First-principles data

## CdPd3 (No. 221)
mTASK results
calculated band gap: 0.00 eV

## Pb5SrSe6 (No. 12)
DFT (PBEsol) results
calculated band gap: 0.78 eV

## ordered Hg0.6Cd0.4Se (No. 160)
HSE06 hybrid DFT results
calculated band gap: 0.31 eV

## Cs2NaIrF6 (Fm-3m)
HSE06 hybrid DFT results
calculated band gap: 4.43 eV